Computed values

compound, space group, case, theory, mean electron effective mass [electron masses]
BaBi2F12, P-1, "sheet, 1 layer", HISS, 1.25
GeO4Si3Sr12, Pm, -, r2SCAN, 0.19